Calculated properties

With HSE06 on r²SCAN geometries, we obtain for an O atom (bonded to 1 Ga and 2 Zn; 2.80 Å from the defect) at interstitial H (charge -1; as H on metal; nearest metals Ga at 1.6 Å, Zn at 2.2 Å, Ga at 2.5 Å, Zn at 2.9 Å and Zn at 3.0 Å) in amorphous oxide of Ga and Zn in the atomic ratio 1:1 (remark: such values missed their lab check; a learned potential made the glass; usually not the lowest form at this charge) an electric quadrupole coupling constant C_Q of the O-17 nucleus of 5.33 MHz.

With DFT (r2SCAN), we obtain for an O atom (bonded to 3 In at 2.03 to 2.10 Å) in amorphous oxide of In and Ga in the atomic ratio 1:1 (quenched sample no. 5, free of defects) (remark: such values missed their lab check; a learned potential made the glass) an electric quadrupole coupling constant C_Q of the O-17 nucleus of 4.38 MHz and a quadrupole asymmetry parameter η of 0.85.

Calculations on an O atom (bonded to 1 In and 3 Zn; 3.05 Å from the defect) at an O vacancy (charge 0; the missing O was bonded to 2 In and 1 Zn; nearest metals In at 2.0 Å, In at 2.1 Å, Zn at 2.6 Å, Zn at 2.8 Å and Zn at 3.4 Å) in amorphous oxide of In and Zn in the atomic ratio 1:3 with LAK on r²SCAN geometries (remark: such values missed their lab check; a learned potential made the glass; it may ionize in a larger cell; the sign means little, as η is near 1) yield an electric quadrupole coupling constant C_Q of the O-17 nucleus of 1.68 MHz.

With DFT (r2SCAN), we obtain for an O atom (bonded to 1 In and 2 Ga; 2.84 Å from the defect) at an O vacancy holding one H (charge +1; as H on metal; the missing O was bonded to 1 In and 3 Ga; nearest metals Ga at 1.9 Å, Ga at 2.1 Å, Ga at 2.5 Å, In at 2.5 Å and Ga at 3.2 Å) in a-InGaZnO (In:Ga:Zn = 1:4:1) (remark: such values missed their lab check; a learned potential made the glass) an electric quadrupole coupling constant C_Q of the O-17 nucleus of 5.46 MHz and a quadrupole asymmetry parameter η of 0.58.

With HSE06 on r²SCAN geometries, we obtain for an O atom (bonded to 2 In and 2 Zn at 1.91 to 2.46 Å) in amorphous oxide of In and Zn in the atomic ratio 1:2 (quenched sample no. 4, free of defects) (remark: such values missed their lab check; a learned potential made the glass) an electric quadrupole coupling constant C_Q of the O-17 nucleus of 4.04 MHz.

With HSE06 on r²SCAN geometries, we obtain for an O atom (bonded to 2 Ga and 1 Zn; 2.97 Å from the defect) at interstitial H (charge -1; as H on metal; nearest metals Ga at 1.6 Å, Zn at 2.2 Å, Zn at 2.8 Å, Ga at 2.9 Å and Ga at 3.0 Å) in amorphous oxide of Ga and Zn in the atomic ratio 5:1 (remark: such values missed their lab check; a learned potential made the glass; usually not the lowest form at this charge) an electric quadrupole coupling constant C_Q of the O-17 nucleus of 5.78 MHz.

Calculations on an O atom (bonded to 2 Ga; to 3 Ga without the defect; 2.95 Å from the defect) at an O vacancy (charge 0; the missing O was bonded to 1 In and 2 Ga; nearest metals Ga at 1.4 Å, In at 1.7 Å, Ga at 2.6 Å, Ga at 3.5 Å and Ga at 3.5 Å) in amorphous oxide of In and Ga in the atomic ratio 1:5 with HSE06 on r²SCAN geometries (remark: such values missed their lab check; a learned potential made the glass; includes a lasting rearrangement of the glass) yield an electric quadrupole coupling constant C_Q of the O-17 nucleus of -6.45 MHz.

Calculations on an O atom (bonded to 1 In and 2 Zn; 2.84 Å from the defect) at an O vacancy holding one H (charge -1; as H on metal; the missing O was bonded to 4 Zn; nearest metals Zn at 1.6 Å, Zn at 1.8 Å, Zn at 1.8 Å, Zn at 2.3 Å and Zn at 3.1 Å) in amorphous In-Ga-Zn oxide (In:Ga:Zn = 1:3:6) with DFT (r2SCAN) (remark: such values missed their lab check; a learned potential made the glass; metals trap two of the electrons, and in HSE06 such forms are almost never as stable as charge +1) yield an electric quadrupole coupling constant C_Q of the O-17 nucleus of 5.06 MHz and a quadrupole asymmetry parameter η of 0.20.

Calculations on an O atom (bonded to 2 In and 1 Zn; to 2 In and 2 Zn without the defect; 3.13 Å from the defect) at an O vacancy holding one H (charge +1; as H on metal; the missing O was bonded to 3 In; nearest metals In at 1.7 Å, In at 2.0 Å, In at 3.3 Å, Zn at 3.5 Å and In at 3.6 Å) in amorphous oxide of In and Zn in the atomic ratio 2:1 with LAK on r²SCAN geometries (remark: such values missed their lab check; a learned potential made the glass; includes a lasting rearrangement of the glass) yield an electric quadrupole coupling constant C_Q of the O-17 nucleus of 3.57 MHz.

Calculations on an O atom (neighbours Ga at 1.80 Å (which has 4 O), Zn at 1.96 Å (4 O), In at 2.13 Å (5 O); 3.04 Å from the defect) at interstitial H (charge -1; as H on metal; nearest metals In at 1.7 Å, Ga at 2.5 Å, Ga at 3.1 Å, Ga at 3.1 Å and In at 3.2 Å) in a-InGaZnO (In:Ga:Zn = 1:2:1) with DFT (r2SCAN) (remark: such values missed their lab check; a learned potential made the glass; usually not the lowest form at this charge) yield an electric quadrupole coupling constant C_Q of the O-17 nucleus of -4.00 MHz and a quadrupole asymmetry parameter η of 0.73.

With HSE06 on r²SCAN geometries, we obtain for an O atom (bonded to 2 In and 1 Ga at 1.81 to 2.18 Å) in a-InGaZnO (In:Ga:Zn = 2:3:1) (quenched sample no. 8, free of defects) (remark: such values missed their lab check; a learned potential made the glass) an electric quadrupole coupling constant C_Q of the O-17 nucleus of 5.76 MHz.

With DFT (r2SCAN), we obtain for an O atom (bonded to 1 Ga and 3 Zn; 3.43 Å from the defect) at an O vacancy holding one H (charge +1; as H on metal; the missing O was bonded to 1 Ga and 2 Zn; nearest metals Ga at 1.7 Å, Zn at 1.9 Å, Zn at 3.3 Å, Zn at 3.3 Å and Ga at 3.3 Å) in amorphous Ga-Zn oxide (Ga:Zn = 1:2) (remark: such values missed their lab check; a learned potential made the glass) an electric quadrupole coupling constant C_Q of the O-17 nucleus of -2.14 MHz and a quadrupole asymmetry parameter η of 0.15.